At the r2SCAN+rVV10 level, CaSnSe2 (R-3m) shows a ρ of 4.91 g/cc, an energy relative to competing phases of 73 meV atom⁻¹ and an E_coh of 4.11 eV per atom.

According to r²SCAN, Hf3TiN (C2/m) has a ρ of 11.26 g/cc, an energy relative to competing phases of 90 meV atom⁻¹, an E_coh of 6.49 eV per atom and a Fermi-level density of states of 0.96 per eV per atom.

At the r²SCAN level, Ca2GaSbO6 (R-3) shows a ρ of 5.31 g/cc, an energy relative to competing phases of 22 meV atom⁻¹ and an E_coh of 5.13 eV per atom.

At the r²SCAN level, Y4As3S (I4/mmm) shows a ρ of 5.34 g/cc, an energy relative to competing phases of 0 meV atom⁻¹, an E_coh of 5.48 eV per atom and a Fermi-level density of states of 0.21 per eV per atom.

At the r²SCAN level, Ca16RhSi7O32 (P1) shows a ρ of 3.11 g/cc, an energy relative to competing phases of 37 meV atom⁻¹ and an E_coh of 6.06 eV per atom.

At the r²SCAN level, Ba5Bi2O2 (P4/mmm) shows a ρ of 6.08 g/cc, an energy relative to competing phases of 38 meV atom⁻¹ and an E_coh of 4.17 eV per atom.

At the r²SCAN level, La2Zn6Si3 (P-62m) shows a ρ of 6.14 g/cc, an energy relative to competing phases of -12 meV atom⁻¹, an E_coh of 3.27 eV per atom and a Fermi-level density of states of 0.10 per eV per atom.

According to r²SCAN, Ta4ReAs4 (I4/m) has a ρ of 12.40 g/cc, an energy relative to competing phases of 50 meV atom⁻¹, an E_coh of 6.17 eV per atom and a Fermi-level density of states of 0.51 per eV per atom.

At the r2SCAN+rVV10 level, AgS2 (Pa-3) shows a ρ of 4.89 g/cc, an energy relative to competing phases of -41 meV atom⁻¹, an E_coh of 3.18 eV per atom and a Fermi-level density of states of 0.44 per eV per atom.

At the r²SCAN level, FeZr32Te31 (Cm) shows a ρ of 7.29 g/cc, an energy relative to competing phases of 65 meV atom⁻¹, an E_coh of 4.97 eV per atom and a Fermi-level density of states of 0.36 per eV per atom.

According to r²SCAN, Ba4GeO (C2/c) has a ρ of 3.99 g/cc, an energy relative to competing phases of 78 meV atom⁻¹, an E_coh of 3.66 eV per atom and a Fermi-level density of states of 0.38 per eV per atom.

At the r²SCAN level, ScAuZn4 (I-4m2) shows a ρ of 8.84 g/cc, an E_coh of 2.50 eV per atom and a Fermi-level density of states of 0.299 per eV per atom.

At the r2SCAN+rVV10 level, LaSe2 (P21/c) shows a ρ of 6.32 g/cc, an energy relative to competing phases of -10 meV atom⁻¹ and an E_coh of 5.24 eV per atom.

At the r²SCAN level, Zr2CH (P3m1) (no spin) shows a ρ of 6.11 g/cc, an E_coh of 6.15 eV per atom and a Fermi-level density of states of 0.639 per eV per atom.

At the r2SCAN+rVV10 level, HfNbTe4 (P-3m1) shows a ρ of 7.50 g/cc, an energy relative to competing phases of 41 meV atom⁻¹, an E_coh of 4.63 eV per atom and a Fermi-level density of states of 0.38 per eV per atom.

At the r²SCAN level, HoTl3 (Pm-3m) (no spin) shows a ρ of 12.37 g/cc and a Fermi-level density of states of 0.465 per eV per atom.